Computed values

Ta2Pd [P4/nmm]; rVV10; bulk modulus 195 GPa